Calculated properties

At the r2SCAN+rVV10 level, tetragonal (P42/nmc) Hf0.75Zr0.25O2 with Si on 3.12% of the cation sites (stress-free, one quasi-random Hf23Zr8SiO64 cell) (remark: the tetragonal cell is distorted, and is tetragonal only on average; the atoms moved further after the cell was relaxed, which leaves some stress) shows an effective number of nearest neighbors of Si of 4.0, an average bond length lav of Si of 1.664 Å, an effective number of nearest neighbors of Hf of 6.5, an average bond length lav of Hf of 2.123 Å, an effective number of nearest neighbors of Zr of 6.7 and an average bond length lav of Zr of 2.149 Å. At the r2SCAN on HSE06 geometries level, Pt on Si's site in 3C-SiC (F-43m) (3C polytype, charge -1, spin 3/2, about Td symmetry, nucleus: C with 4 Si at 1.88 to 1.89 Å, 5.66 Å from the atom with the most spin, mean of 4 alike) shows a site spin magnetisation (Voronoi-cell integration) of 0.002 electrons. At the r2SCAN + harmonic transition-state theory level, an O vacancy near the interface of SiO2 on the polar faces of GaN (1.1 Å into the amorphous SiO2 from interface 2, the N face, (000-1), of GaN against SiO2, total charge 0, reaction: Si-Si + H2O → Si-OH + H-Si) (remark: one path at one site in one model; an end point may not be fully relaxed; the path dips below its end; only H's modes are counted; no tunnelling; not checked against measurements) shows a deuterium kinetic isotope effect (kH/kD) for the backward reaction at 125 °C of 2.7 and a deuterium kinetic isotope effect (kH/kD) for the backward reaction at 400 °C of 1.9. According to r2SCAN on HSE06 geometries, Mo on a lattice site in cubic carbon (Fd-3m) (charge +1, spin 1/2, about C2v symmetry, nucleus: C with 4 C at 1.50 to 1.56 Å, 2.63 Å from the atom with the most spin, mean of 4 alike) has a site spin magnetisation (Voronoi-cell integration) of 0.017 electrons.